Simulation summary

Tl2CeOs3O12 (R-3m)
functional: r²SCAN
states at Fermi level with spin-orbit coupling: 0.39 per eV per atom